At the r2SCAN+rVV10 level, TlPbTeI [No. 40] shows a density of 7.65 g/cc and an E_coh of 2.93 eV atom⁻¹. According to r2SCAN, LaInSb₂ [No. 129] has a density of 6.88 g/cc, an energy above the convex hull of competing phases of 193 meV per atom, an E_coh of 3.55 eV atom⁻¹ and a DOS at the Fermi level of 0.58 per eV per atom.